## Hf3O4H4 (space group P2/c)
r2SCAN meta-GGA results
calculated electronic band gap: 0.00 eV

## MnCo3 (space group Fm-3m)
r2SCAN meta-GGA results
average volume per atom: 11.5 Å^3/atom

## Zr2O3(CO3) (space group P-1)
r2SCAN+rVV10 results
average volume per atom: 11.5 Å^3/atom

## Na2CuSb (space group Cmcm)
HSEsol results
average volume per atom: 24.1 Å^3/atom

## Ga3P4 (space group P-1)
r2SCAN+rVV10 results
total magnetic moment per atom: 0.00 Bohr magnetons per atom

## BiScO2 (space group P-1)
r2SCAN+rVV10 results
formation energy: -2.63 eV atom⁻¹

## Li2BeCl4 (space group P-3m1)
r2SCAN0 results
total magnetic moment per atom: 0.00 Bohr magnetons per atom

## V2MoO6 (space group P21/c)
r2SCAN+U results
modulus of rigidity: 117 GPa
elastic modulus: 302 GPa